DFT results

Compound  Space group  System  Theory  Remark  Result
(112̄0) rhombohedral InAlAsSb surface  R3m  4.4 Å thin film  SCAN  -  CBM depth below vacuum 3.68 eV
(112̄0) rhombohedral InAlSbBi surface  R3m  4.6 Å thin film  PET-OMat-S (machine-learned potential)  -  γ_surf 0.32 J m-2
(111) face-centered cubic Ru surface  -  10.9 Å thin film  r2SCAN+rVV10  -  γ_surf 2.99 J m-2
Bi₃SbTe₆  -  sheet  HSE03  doubtful  ionisation energy 5.43 eV
PtTe  R-3m  Sb substituting for Te, under +1% of biaxial strain in the (0001) plane, 1 in 14  MS2  doubtful: it includes the strain energy of another functional's geometry  ΔE_sub 0.19 eV
(010) orthorhombic Li₂AgCl₃ surface  Immm  5.2 Å thin film  revPBE  -  calculated electronic band gap 3.28 eV
(0001) hexagonal Ti surface  P6/mmm  15.8 Å thin film  DFT-PBEsol  -  N(E) within ~0.2 eV of EF 1.176 states/eV per atom
trigonal Sn₂GeSi  P3m1  -  DFT-r2SCAN  -  N(E) within ~0.4 eV of EF 0.115 states/eV per atom